First-principles data

Compound	Space group	Theory	Result
BaCrF4	C2/m	r²SCAN+U	mean Bader charge (Ba) 1.74 e; mean Bader charge (Cr) 1.54 e; mean Bader charge (F) -0.82 e
Sc3Pd7Si4	C2/m, monoclinic	r²SCAN	mean Bader charge (Sc) 1.66 e; mean Bader charge (Pd) -0.83 e; mean Bader charge (Si) 0.21 e
TiPd2Au	Pmmn, orthorhombic	r²SCAN	mean Bader charge (Ti) 1.59 e; mean Bader charge (Pd) -0.45 e; mean Bader charge (Au) -0.68 e
V5Ge3B	P63/mcm, hexagonal	r²SCAN	mean Bader charge (V) 0.94 e; mean Bader charge (Ge) -1.15 e; mean Bader charge (B) -1.26 e
Nb2FeSi2	Immm, orthorhombic	r²SCAN	mean Bader charge (Nb) 1.03 e; mean Bader charge (Fe) -0.46 e; mean Bader charge (Si) -0.80 e
Sc4RuAu3	P4/mmm	r²SCAN	mean Bader charge (Sc) 1.61 e; mean Bader charge (Ru) -1.69 e; mean Bader charge (Au) -1.59 e
NaOsAsO6	C2, monoclinic	r²SCAN	mean Bader charge (Na) 0.91 e; mean Bader charge (Os) 2.57 e; mean Bader charge (As) 2.78 e; mean Bader charge (O) -1.04 e
Fe6Zn2C	P4/mmm, tetragonal	r²SCAN	mean Bader charge (Fe) 0.26 e; mean Bader charge (Zn) -0.06 e; mean Bader charge (C) -1.43 e